First-principles data

- hexagonal AlGaIn2O6 (P-6m2, #187), +1% isotropic strain within the (0001) plane: GGA-PBEsol (0001) out-of-plane strain -0.921 %
- hexagonal trilithium phosphide (P63/mmc, #194), +2% isotropic strain within the (0001) plane: GGA-PBEsol (0001) out-of-plane strain -0.131 %
- rhombohedral Mn2SbPSe6 (R3, #146), -2.4% isotropic strain within the (0001) plane: rVV10 (0001) out-of-plane strain 3.791 %
- rhombohedral NiCo2Fe2 (R3m, #160), -3% isotropic strain within the (0001) plane: GGA-PBE (0001) out-of-plane strain 1.606 %
- Zr2NbN3 (P-3m1), -2% biaxial strain in the (0001) plane: GGA-PBEsol (0001) out-of-plane strain 1.992 %
- hexagonal Tl3ClBr2 (P-6m2, #187), -1.2% isotropic strain within the (0001) plane: GGA-PBE (0001) out-of-plane strain 1.077 %
- rhombohedral diboron trioxide (R-3c, #167), +2% isotropic strain within the (0001) plane: r2SCAN+rVV10 (0001) out-of-plane strain 0.431 %
- MnCoSn2O6 (R3), +1.5% biaxial strain in the (0001) plane: GGA-PBE (remark: not the ground state) (0001) out-of-plane strain -1.534 %
- Zr4TiN5 (R-3m), +1% biaxial strain in the (0001) plane: GGA-PBEsol (0001) out-of-plane strain -0.794 %
- rhombohedral NbTa2TiC4 (R3m, #160), +1% isotropic strain within the (0001) plane: GGA-PBEsol (0001) out-of-plane strain -0.667 %
- trigonal SnNbTe4 (P3m1, #156), +0.75% isotropic strain within the (0001) plane: rVV10 (0001) out-of-plane strain -0.770 %
- rhombohedral SnTiCd2O6 (R3, #146), -0.8% isotropic strain within the (0001) plane: r²SCAN (0001) out-of-plane strain 0.836 %
- Co2AlPb2 (P-3m1), -1% biaxial strain in the (0001) plane: DFT-LDA (0001) out-of-plane strain 1.443 %
- rhombohedral Bi8Te9 (R-3m, #166), -2% isotropic strain within the (0001) plane: r2SCAN+D3(BJ) (0001) out-of-plane strain 2.471 %
- rhombohedral BiInAu4 (R3, #146), -3% isotropic strain within the (0001) plane: GGA-PBEsol (0001) out-of-plane strain 3.621 %
- rhombohedral VGe2Sb (R3m, #160), -1.6% isotropic strain within the (0001) plane: GGA-PBEsol (0001) out-of-plane strain 1.358 %
- hcp titanium, +0.8% isotropic strain within the (0001) plane: GGA-PBEsol (0001) out-of-plane strain -0.634 %
- trigonal In2BiYO6 (P-3m1, #164), +4.5% isotropic strain within the (0001) plane: GGA-PBEsol (0001) out-of-plane strain -5.429 %
- beta-trigermanium tetranitride, -1% isotropic strain within the (0001) plane: GGA-PBE (0001) out-of-plane strain 0.462 %
- trigonal AlGaAsSb (P3m1, #156), -0.5% isotropic strain within the (0001) plane: GGA-PBE (0001) out-of-plane strain 0.205 %
- rhombohedral AuNi (R-3m, #166), -1% isotropic strain within the (0001) plane: GGA-PBE (0001) out-of-plane strain 0.939 %
- trigonal TiZrHf2Se8 (P-3m1, #164), -1.2% isotropic strain within the (0001) plane: r2SCAN+D3(BJ) (0001) out-of-plane strain 0.537 %
- hexagonal CuLiS (P63/mmc, #194), +1% isotropic strain within the (0001) plane: GGA-PBE (0001) out-of-plane strain -0.905 %
- Sb2SSeTe (R3m), +1.5% biaxial strain in the (0001) plane: PBE+D3(BJ) (0001) out-of-plane strain -1.632 %
- tetradymite-type Sb2SeTe2 (R-3m, #166), -1.6% isotropic strain within the (0001) plane: PBE+D3(BJ) (0001) out-of-plane strain 1.695 %
- rhombohedral In8TeSSe6 (R3m, #160), -1% isotropic strain within the (0001) plane: PBE+D3(BJ) (0001) out-of-plane strain 0.746 %
- ZnCdHfGeO6 (R3), +2.25% biaxial strain in the (0001) plane: GGA-PBE (0001) out-of-plane strain -2.145 %
- rhombohedral Zr3La4O12 (R-3, #148), -1% isotropic strain within the (0001) plane: GGA-PBEsol (0001) out-of-plane strain 1.067 %
- rhombohedral Mo4Te3 (R-3m, #166), -0.8% isotropic strain within the (0001) plane: GGA-PBE (0001) out-of-plane strain 0.376 %
- moissanite-6H (carborundum), +1% isotropic strain within the (0001) plane: GGA-PBE (0001) out-of-plane strain -0.186 %
- 2H-tungsten(IV) selenide, +3% isotropic strain within the (0001) plane: PBE+D3(BJ) (0001) out-of-plane strain -1.099 %
- rhombohedral Zn2NCl (R3m, #160), -2% isotropic strain within the (0001) plane: PBE+D3(BJ) (0001) out-of-plane strain 1.051 %